Formula; Space group; Functional; Calculated band gap [eV]
C14H24F4N4Ti; P-1; HSE06; 3.5